Calculated properties

According to r2SCAN, IrPt2Ga8 (C2/m) has a states at the Fermi level of 0.25 per eV per atom.
According to r²SCAN+rVV10, NaBa2YTe4 (P2/m) has an energy above hull of 67 meV/atom, a cohesive energy of 4.27 eV/atom, a density of 5.09 g/cm³ and a formation energy with spin-orbit coupling of -1.771 eV/atom.
According to r²SCAN+rVV10, HgGaAlSe4 (I-4) has a calculated least direct gap with spin-orbit coupling of 1.69 eV.
At the r2SCAN level, Hf6SnTa (Pm-3) shows a unscreened plasma energy of free electrons of 3.26 eV, a lowest plasmon of 18.13 eV, a plasmonic quality −ε1/ε2 at 633 nm of 0.34, a sunlight absorbed by an opaque piece of 38 %, a daylight through a 10 nm film of 27 % and a mean interband ε2 from 800 to 2500 nm of 49.
According to r2SCAN, La5Pt2Ru2 (Cmce) has a states at the Fermi level of 0.68 per eV per atom.
At the r2SCAN level, Mg2ScS3 (P-3m1) shows a states at the Fermi level per eV per atom of its element (Sc 3d) of 1.24 and a states at the Fermi level per eV per atom of its element (S 3p) of 0.036.
At the r2SCAN level, MoCuP2 (P63/mmc) shows an interband ε2 (3 eV) of 18 and an interband ε2 (5 eV) of 11.
According to r2SCAN, CoLa2NiSi4 (Amm2) has a shear modulus of 66.2 GPa, a Young's modulus of 166 GPa, a Poisson ratio of 0.25, a density of 5.87 g/cm³, a hydrostatic bulk modulus of 110 GPa and a universal anisotropy index of 0.22.
At the r2SCAN level, AsF7Sr (P-1) shows a hole mass (along a) of 1.1 m_e.
At the HSE06 level, F6Fr2GaTl (Fm-3m) shows a calculated least direct gap of 6.53 eV, a calculated band gap with spin-orbit coupling of 5.78 eV and a calculated least direct gap with spin-orbit coupling of 6.15 eV.
At the r2SCAN level, KNi2Se3 (R-3m) shows a nearest neighbours (Ni–Se) of 2.32 Å and a nearest neighbours (K–Ni) of 3.32 Å.
According to r2SCAN, Au15Ba2In2 (R-3m) has a nearest neighbours (Au–Au) of 2.83 Å, a nearest neighbours (In–In) of 2.85 Å and a nearest neighbours (Ba–Au) of 3.40 Å.
At the r²SCAN+U shifted to the HSE06 gap level, cobalt hydroxybromide (Co2(OH)3Br) (C2/m) shows a refractive index at long wavelengths of 1.78, an electronic permittivity of 3.18, a refractive index at 589 nm of 1.81, a birefringence at long wavelengths of 0.029, a birefringence at 589 nm of 0.032 and a Abbe number of 41.
At the r2SCAN level, La4Ag3Sn (I4/mmm) shows a colour CIELAB (L*) of 75, a colour CIELAB (a*) of 8, a colour CIELAB (b*) of 4 and a colour CIELAB (C*) of 8.
According to r2SCAN, L10 GaTi (P4/mmm) has an interband ε2 (3 eV) of 14 and an interband ε2 (5 eV) of 14.
According to r²SCAN+rVV10, KMoRbS4 (P2_1/m) has a volume of 28.4 Å³ per atom.